DFT results

Crystal; Symmetry; Case; Theory; Surface energy [J/m2]
AgReO4; I41/a; (114) surface; r²SCAN+rVV10; 0.47